{"compound": "one layer of pseudomorphic Cu on Ru(0001)", "method": "r2SCAN+rVV10", "remark": "the added element's arrangement is assumed", "work function Φ [eV]": 4.68}